Simulation summary

Task: estimate the Eliashberg theory (on r2SCAN's linear response, with PBEsol's spin-orbit correction) result for cubic Cu₂GaHf in Fm-3m, #225 (spin-orbit: if heavy).
Answer: r2SCAN superconducting coherence length in the clean limit, including any spin-orbit correction 3075 nm and λ⟨ω²⟩ (r2SCAN, with any SOC correction) 71 meV²

Q: What does Eliashberg theory (on r2SCAN's linear response, with PBEsol's spin-orbit correction) give for rhombohedral Ir₃Te₈ in R-3, #148?
A: The r2SCAN superconducting coherence length in the clean limit, including any spin-orbit correction is 221 nm, the λ⟨ω²⟩ (r2SCAN, with any SOC correction) is 88 meV² and the ω_log (r2SCAN, with any SOC correction) is 9.9 meV.

Q: What does Eliashberg theory (on r2SCAN's linear response, with PBEsol's spin-orbit correction) give for cubic Nb₆PdPt in Pm-3, #200?
A: The r2SCAN superconducting coherence length in the clean limit, including any spin-orbit correction is 11 nm, the λ⟨ω²⟩ (r2SCAN, with any SOC correction) is 321 meV² and the ω_log (r2SCAN, with any SOC correction) is 14.4 meV.

Q: What does Eliashberg theory (on r2SCAN's linear response, with PBEsol's spin-orbit correction) give for beta-BW in Cmcm, #63?
A: The r2SCAN superconducting coherence length in the clean limit, including any spin-orbit correction is 92 nm, the λ⟨ω²⟩ (r2SCAN, with any SOC correction) is 901 meV² and the ω_log (r2SCAN, with any SOC correction) is 23.5 meV.

Task: estimate the Eliashberg theory (on r2SCAN's linear response, with PBEsol's spin-orbit correction) result for monoclinic P₄TiW₃ in Pm, #6.
Answer: r2SCAN superconducting coherence length in the clean limit, including any spin-orbit correction 26 nm, λ⟨ω²⟩ (r2SCAN, with any SOC correction) 452 meV² and ω_log (r2SCAN, with any SOC correction) 9.9 meV

Task: estimate the Eliashberg theory (on r2SCAN's linear response, with PBEsol's spin-orbit correction) result for monoclinic Ba₂GaSn₃ in Cm, #8.
Answer: r2SCAN superconducting coherence length in the clean limit, including any spin-orbit correction 236 nm, λ⟨ω²⟩ (r2SCAN, with any SOC correction) 62 meV² and ωln 8.6 meV

Task: estimate the Eliashberg theory (on r2SCAN's linear response, with PBEsol's spin-orbit correction) result for rhombohedral Hf₃N₄Y in R-3m, #166 (spin-orbit: if heavy).
Answer: r2SCAN superconducting coherence length in the clean limit, including any spin-orbit correction 103 nm, spread of the SC gap Δ(k) over the FS (r2SCAN, incl. any SOC correction) 47 % and λ⟨ω²⟩ (r2SCAN, with any SOC correction) 1038 meV²

Task: estimate the Eliashberg theory (on r2SCAN's linear response, with PBEsol's spin-orbit correction) result for hexagonal BaSn₃ in P6₃/mmc, #194.
Answer: r2SCAN superconducting coherence length in the clean limit, including any spin-orbit correction 310 nm, λ⟨ω²⟩ (r2SCAN, with any SOC correction) 54 meV² and ω_log (r2SCAN, with any SOC correction) 7.1 meV

Q: What does Eliashberg theory (on r2SCAN's linear response, with PBEsol's spin-orbit correction) give for orthorhombic B₂Ir₂La in Fddd, #70?
A: The r2SCAN superconducting coherence length in the clean limit, including any spin-orbit correction is 184 nm, the λ⟨ω²⟩ (r2SCAN, with any SOC correction) is 440 meV² and the ωln is 14.7 meV.

Task: estimate the Eliashberg theory (on r2SCAN's linear response, with PBEsol's spin-orbit correction) result for TaNbN in P4/nmm.
Answer: r2SCAN superconducting coherence length in the clean limit, including any spin-orbit correction 176 nm, λ⟨ω²⟩ (r2SCAN, with any SOC correction) 429 meV² and ωln 19.6 meV

Q: What does Eliashberg theory (on r2SCAN's linear response, with PBEsol's spin-orbit correction) give for hexagonal Hf₃Sn in P6₃/mmc, #194 (spin-orbit: if heavy)?
A: The r2SCAN superconducting coherence length in the clean limit, including any spin-orbit correction is 113 nm, the spread of the SC gap Δ(k) over the FS (r2SCAN, incl. any SOC correction) is 55 % and the λ⟨ω²⟩ (r2SCAN, with any SOC correction) is 93 meV².

Task: estimate the Eliashberg theory (on r2SCAN's linear response, with PBEsol's spin-orbit correction) result for tetragonal Hf₈N₅ in P-4m2, #115.
Answer: r2SCAN superconducting coherence length in the clean limit, including any spin-orbit correction 129 nm, λ⟨ω²⟩ (r2SCAN, with any SOC correction) 628 meV² and ω_log (r2SCAN, with any SOC correction) 17.1 meV

Q: What does Eliashberg theory (on r2SCAN's linear response, with PBEsol's spin-orbit correction) give for Sc4Pt3Ag in R-3m?
A: The r2SCAN superconducting coherence length in the clean limit, including any spin-orbit correction is 264 nm, the λ⟨ω²⟩ (r2SCAN, with any SOC correction) is 76 meV² and the ωln is 6.4 meV.

Q: What does Eliashberg theory (on r2SCAN's linear response, with PBEsol's spin-orbit correction) give for rhombohedral HfN₂Zr in R-3m, #166 (spin-orbit: if heavy)?
A: The r2SCAN superconducting coherence length in the clean limit, including any spin-orbit correction is 52 nm, the spread of the SC gap Δ(k) over the FS (r2SCAN, incl. any SOC correction) is 47 % and the λ⟨ω²⟩ (r2SCAN, with any SOC correction) is 1164 meV².

Task: estimate the Eliashberg theory (on r2SCAN's linear response, with PBEsol's spin-orbit correction) result for cubic InTe in Fm-3m, #225.
Answer: r2SCAN superconducting coherence length in the clean limit, including any spin-orbit correction 218 nm, λ⟨ω²⟩ (r2SCAN, with any SOC correction) 72 meV² and ωln 8.2 meV